Computed values

When the Bi_Ca defect in Ca2CuO3 in Immm (substituted fraction x = 1/10) is calculated with optB88-vdW, the N(E) within ~0.4 eV of E_F is 0.185 states/eV per atom.